Calculated properties

compound, case, method, remark, result
Si–Sn bond cleavage in SiH2(OH)-SnH3 (a cluster model of SiGeSn) by HF2⁻ in aqueous solution, "3 additional explicit water molecules, 1 M etchant, associative mechanism", DLPNO-CCSD(T)/CBS//B3LYP-D4 plus ωB97M-V/SMD solvation, "this method missed its lab check; rough, as its top isn't a saddle", "Gibbs energy barrier at 25 °C (largest rise from the reactants or any minimum reached first) 46.6 kJ/mol; log10 of the Eyring rate per bond in s⁻¹ (25 °C, 1 mol/L of etchant) 4.6"
Si-N cleavage reaction in silicon nitride wet etching by aqueous OH⁻ (model cluster Si(OH)3-NHSiH3), "with 6 extra explicit water molecules and 1 M etchant, via an associative route other than the lowest route identified", LC-ωPBE-D3(BJ)/SMD//B3LYP-D4, this method missed its lab check; ωB97M-V's Si-N barriers are far below those from measured etch rates, Gibbs energy barrier at 25 °C (largest rise from the reactants or any minimum reached first) 62.5 kJ/mol
NH3-mediated aqueous Si–O bond hydrolysis in the Si(NH2)(OH)2-OSiH3 cluster model of SiO_xN_y, "with 3 extra explicit water molecules and 1 M etchant, via an associative route other than the lowest route identified", ωB97M-V/SMD//B3LYP-D4, this method missed its lab check, Gibbs energy barrier at 25 °C (largest rise from the reactants or any minimum reached first) 65.0 kJ/mol
the aqueous cleavage of the Si-Si bond of Si(SiH3)2(OH)-SiH3 (a cluster model of silicon) by OH⁻, "no further explicit waters, etchant at 1 mol/L, associative path", PBE0-D3(BJ)/SMD//B3LYP-D4, this method missed its lab check; with so few waters the barrier may be far off, "Gibbs energy barrier at 25 °C (largest rise from the reactants or any minimum reached first) 66.7 kJ/mol; log10 of the Eyring rate per bond in s⁻¹ (25 °C, 1 mol/L of etchant) 1.1"
"reaction in which HF2⁻, accompanied by NH4⁺, splits the Si–N bond of the silicon nitride model fragment Si(NH2)(OH)2-N(SiH3)2 in an aqueous medium", "associative mechanism, 3 additional explicit waters, preformed etchant complex at 1 mol/L", ωB97M-V/C-PCM//B3LYP-D4, "this method missed its lab check; probably overstates the barrier, as another protonated group would leave first; ωB97M-V's Si-N barriers are far below those from measured etch rates", "Gibbs energy barrier at 25 °C (largest rise from the reactants or any minimum reached first) 34.1 kJ/mol; log10 of the Eyring rate per bond in s⁻¹ (25 °C, 1 mol/L of preassociated etchant) 6.8"
Si-Si bond oxidation of Si(OH)3-Si(SiH3)2GeH3 (SiGe cluster model) by HO2⁻ in aqueous solution, "reactants plus 3 explicit H2O, etchant conc. 1 M, multistep oxidative route", ωB97M-V/C-PCM//B3LYP-D4, this method missed its lab check, "Gibbs energy barrier at 25 °C (largest rise from the reactants or any minimum reached first) 36.2 kJ/mol; log10 of the Eyring rate per bond in s⁻¹ (25 °C, 1 mol/L of etchant) 6.5"
the aqueous oxidation of the Si-Ge bond of SiF3-GeH3 (a cluster model of SiGe) by HO2⁻, "3 further explicit waters, etchant at 1 mol/L, an alternative to the lowest path found, multistep oxidation", ωB97M-V/C-PCM//B3LYP-D4, "this method missed its lab check; rough, as a constrained structure stands in for a saddle; ωB97M-V's barriers for Ge and SiGe are far above those from measured etch rates", Gibbs energy barrier at 25 °C (largest rise from the reactants or any minimum reached first) 61.1 kJ/mol
"breaking of the Si-O bond in a cluster model of SiO2, Si(OH)F2-OSiH3, on reaction with HF in the aqueous phase", "no additional explicit waters, 1 M etchant, associative pathway", ωB97M-V/SMD//B3LYP-D4, this method missed its lab check, "Gibbs energy barrier at 25 °C (largest rise from the reactants or any minimum reached first) 94.9 kJ/mol; log10 of the Eyring rate per bond in s⁻¹ (25 °C, 1 mol/L of etchant) -3.8; log10 of the second-order Eyring rate constant per bond in L mol⁻¹ s⁻¹ (25 °C, dilute limit) -3.8"